PET-OMAD-S (machine-learned potential) run on MgY2ScC (P4/mmm), neutral Mg-on-Y antisite, 40-atom cell, from the pure elements finished: defect formation enthalpy ΔHf = 0.98 eV
PBEsol run on BaCuSi (P4/nmm), neutral V(Si), 24-atom cell, from the pure elements finished: defect formation enthalpy ΔHf = 1.54 eV
LDA run on AgNiTe2 (R-3m), neutral O(i), 28-atom cell, from the pure elements (remark: doubtful: it includes the strain energy of another functional's geometry) finished: defect formation enthalpy ΔHf = -1.55 eV
MACE-MPA-0 (machine-learned potential) run on Pb4SeTe3 (Pmmm), neutral V(Pb) (site 3 of 3), 32-atom cell, from the pure elements finished: defect formation enthalpy ΔHf = 1.61 eV